Task: estimate the HSE06 result for orthorhombic Li₄Tc₂ON₄ [Pmma, No. 51].
Answer: enthalpy of formation -0.77 eV per atom

Q: What does r²SCAN give for tetragonal Co₂Pd₃ZnAl₃ [I4mm, No. 107]?
A: The enthalpy of formation is -0.61 eV per atom.

Task: estimate the r2SCAN+rVV10 result for orthorhombic BeNiHfS₄ [Pnma, No. 62] (no spin).
Answer: enthalpy of formation -1.09 eV per atom

Task: estimate the r2SCAN+U result for triclinic Au₅VO₄ [P1̄, No. 2].
Answer: enthalpy of formation -0.82 eV per atom

Q: What does r2SCAN+rVV10 give for monoclinic GeNbO₄ [C2/m, No. 12]?
A: The enthalpy of formation is -2.37 eV per atom.

When InI3 (P21/c) is measured, the formation enthalpy is -238 kJ/mol (298 K).
Q: What does HSEsol give for InI3 [R-3]?
A: The enthalpy of formation is -0.59 eV per atom.

Q: What does r2SCAN+rVV10 give for triclinic Ag₃ScZrTe₅ [P1̄, No. 2]?
A: The enthalpy of formation is -0.69 eV per atom.

Q: What does r2SCAN+rVV10 give for monoclinic CrHfNSe₂ [P2₁/m, No. 11]?
A: The enthalpy of formation is -1.38 eV per atom.

Task: estimate the r²SCAN result for orthorhombic Au₂HfO₅ [Pmn2₁, No. 31].
Answer: enthalpy of formation -1.48 eV per atom

Q: What does r2SCAN+U give for cubic Sr₂MnZrO₆ [Fm3̄m, No. 225]?
A: The enthalpy of formation is -3.12 eV per atom.

Q: What does r2SCAN+rVV10 give for triclinic Ag₂RhSiSe₅ [P1̄, No. 2]?
A: The enthalpy of formation is -0.25 eV per atom.

Q: What does r²SCAN give for Ga2Ge7 [P-3m1]?
A: The enthalpy of formation is 0.08 eV per atom.

Q: What does r²SCAN give for trigonal AgPtAuO₂ [P3m1, No. 156]?
A: The enthalpy of formation is -0.20 eV per atom.

Q: What does r²SCAN give for tetragonal Ni₄Pd₄Cu [I4mm, No. 107]?
A: The enthalpy of formation is 0.00 eV per atom.

Q: What does r2SCAN+U+rVV10 give for rhombohedral Fe₃Sb₂O₇Br [R3m, No. 160]?
A: The enthalpy of formation is -1.41 eV per atom.

Task: estimate the r2SCAN+rVV10 result for trigonal HfTiSe₃ [P3̄1c, No. 163].
Answer: enthalpy of formation -1.44 eV per atom

Q: What does r2SCAN+rVV10 give for Pt2O2(SeO3) [P21/m]?
A: The enthalpy of formation is -0.61 eV per atom.

Task: estimate the r²SCAN result for Ba4MnFeHfTaO11F [P42/mmc].
Answer: enthalpy of formation -3.07 eV per atom

Q: What does r²SCAN give for Sr3La2As4 [P21]?
A: The enthalpy of formation is -1.52 eV per atom.

Q: What does r2SCAN+rVV10 give for monoclinic Fe₃VS₄ [Cc, No. 9]?
A: The enthalpy of formation is -0.70 eV per atom.

Task: estimate the r²SCAN result for W2Mn21B6 [I4mm].
Answer: enthalpy of formation -0.15 eV per atom

Experimentally, SrC2 (I4/mmm) has a formation enthalpy of -18 kcal/mol, or -0.26 eV/atom (298 K).
Q: What does r²SCAN give for orthorhombic strontium carbide (SrC₂) [Cmcm, No. 63]?
A: The enthalpy of formation is 0.02 eV per atom.

Q: What does r²SCAN give for monoclinic Ce₃EuErN₅ [C2/m, No. 12]?
A: The enthalpy of formation is -1.68 eV per atom.

Task: estimate the r²SCAN result for Sc2Ge5 [Cmmm].
Answer: enthalpy of formation -0.37 eV per atom

Task: estimate the r²SCAN result for trigonal BaGe₂O₄ [P3, No. 143].
Answer: enthalpy of formation -2.07 eV per atom

Task: estimate the r²SCAN result for monoclinic Ba₂C [C2/m, No. 12].
Answer: enthalpy of formation 0.47 eV per atom

Task: estimate the r2SCAN+U result for Li2MnSn3O8 [R-3m].
Answer: enthalpy of formation -2.02 eV per atom

Q: What does r²SCAN give for tetragonal LaNbO [P4/nmm, No. 129]?
A: The enthalpy of formation is -1.61 eV per atom.

In experiments on Na2Fe2O4 (phase not stated), the formation enthalpy is -1330.5 kJ/mol, or -1.7237 eV/atom (298 K).
Q: What does r²SCAN give for rhombohedral sodium ferrite (NaFeO₂) [R32, No. 155]?
A: The enthalpy of formation is -1.70 eV per atom.

Q: What does r²SCAN give for tetragonal beryllium phosphide (Be₃P₂) [I4₁/amd, No. 141]?
A: The enthalpy of formation is -0.33 eV per atom.

Q: What does HSE06+D3 give for Zn4BeTe5 [R3m]?
A: The enthalpy of formation is -0.49 eV per atom.

Task: estimate the r²SCAN result for hexagonal Zr₆Ta₂NbC₂N₇ [P6₃mc, No. 186].
Answer: enthalpy of formation -1.56 eV per atom